Calculated properties

- Sr3Ir4Ga4 (space group I-42m, no. 121), Sn_{Ga} defect, 1 in 12: PET-MAD-S 1.6 (machine-learned potential) substitution energy 0.20 eV
- PdHg (space group P213, no. 198), (001) surface, 7.8 Å film: WC (remark: doubtful: it includes the strain energy of another functional's geometry) surface energy 1.24 J/m2
- SnSb2Te4 (space group R-3m, no. 166), Mo_{Sn} defect, 1 in 4: rVV10 (remark: doubtful) substitution energy 2.12 eV
- Hf2NiCu3Al2 (space group P3m1, no. 156), (11-20) surface, 4.1 Å film: DFT-HSE06 work function 4.18 eV
- FePd2SeS (space group Ima2, no. 46): DFT-r2SCAN (remark: doubtful: it includes the strain energy of another functional's geometry) energy of formation -0.22 eV/atom
- MgZnPbMnO6 (space group R3, no. 146): DFT-HSE06 (remark: doubtful: it includes the strain energy of another functional's geometry) energy of mixing from Mg2PbMnO6 and Zn2PbMnO6 in the R3 structure 7.181 meV/atom
- SrLaPt2P2 (space group P63/mmc, no. 194), neutral La_{Pt} defect, 48-atom cell: DFT-PBEsol density of states within about 0.4 eV of the Fermi level 0.372 states/eV per atom
- hexagonal GaTe (space group P63/mmc), In substituting for Te, 1 in 16: DFT (LDA) (remark: doubtful: it includes the strain energy of another functional's geometry) substitution energy 2.06 eV
- NiSiSe, thin (100)-oriented layer, about 8 Å thick, with S for the outermost Se: DFT-r2SCAN ionization energy 4.82 eV
- ZnIn6SiN8 (space group P-42m, no. 111), Sn_{Si} defect, 1 in 4: DFT-HSE06 computed widest gap near the Fermi level 0.817 eV, computed gap between filled and empty levels 0.817 eV
- Co2ZrSi2 (space group I4/mmm, no. 139): HSEsol density of states within about 0.4 eV of the Fermi level 0.292 states/eV per atom
- La2Ru5Si4 (space group Fmmm, no. 69): DFT-PBEsol bulk modulus 159 GPa
- Ti4Mo3 (space group Cm), (010) surface, 7.9 Å film: DFT-HSE06 density of states within about 0.2 eV of the Fermi level 0.696 states/eV per atom
- VMoN (space group P4/nmm, no. 129), (100) surface, 7.2 Å film: vdW-DF2 density of states within about 0.2 eV of the Fermi level 0.791 states/eV per atom, spin polarisation near the Fermi level 1.91 %, largest spin moment on one atom 0.689 μB
- NaCl-type HfC, neutral N_{i} defect, 54-atom cell, C-rich: DFT-PBEsol defect formation energy 2.98 eV
- RuRhPt6 (space group P4/mmm, no. 123), neutral C_{i} defect, 32-atom cell: DFT-HSE06 density of states within about 0.4 eV of the Fermi level 0.973 states/eV per atom
- PdZnIn4 (space group P4/mmm, no. 123), Tl_{In} defect, 1 in 16: DFT-r2SCAN lattice constant a 4.566 Å, lattice constant c 6.488 Å, mean distance from the doped site to its 10 nearest neighbours 3.087 Å, change in volume per atom 0.788 %
- LiSrBi (space group Pnma), neutral Bi vacancy, 24-atom cell, from the pure elements: DFT-r2SCAN defect formation energy 4.08 eV
- Ni3Sn (space group P63/mmc, no. 194), (10-10) surface, 13.6 Å film: DFT-r2SCAN density of states within about 0.2 eV of the Fermi level 0.868 states/eV per atom
- Hf3Zr6N (space group Cmc21, no. 36): DFT-PBEsol computed band gap 0.00 eV
- Mg3SnSTeSe2 (space group Cm, no. 8): OFR2 hole mass (harmonic mean over directions) 0.441 m_e, median energy of the optical transitions 3.965 eV
- Ag2Cu3 (space group P4/nmm), (100) surface, 11.5 Å film: DFT-PBEsol surface energy 1.51 J/m2
- Hf2Zr7 (space group P-62m, no. 189), Ti_{Hf} defect, 1 in 6: DFT-r2SCAN lattice constant a 8.710 Å, lattice constant c 3.140 Å, mean distance from the doped site to its 11 nearest neighbours 3.117 Å, change in volume per atom -0.813 %
- PbSnSe2 (space group Cmmm, no. 65), (100) surface, 10.6 Å film: r2SCAN+rVV10 computed band gap 0.00 eV